Calculated properties

The H_i-Zr_La complex in hexagonal La2O3 in P-3m1 (charge +1, spin 1/2, about C1 symmetry, nucleus: La with 7 O at 2.35 to 2.73 Å, 3.44 Å from the atom with the most spin) was studied in r2SCAN on HSE06 geometries (remark: this charge is never the stable one), where its atomic spin population (Voronoi partitioning) equals 0.013 electrons.

The W_Hf-Si_Hf complex in HfO4Zr in Pc (polar orthorhombic phase, Hf and Zr in alternate (001) planes, charge -1, spin 3/2, about C1 symmetry, nucleus: Zr with 7 O at 2.06 to 2.30 Å, 3.34 Å from the atom with the most spin) was studied in PBEsol on HSE06 geometries, where its atomic spin population (Voronoi partitioning) equals 0.026 electrons.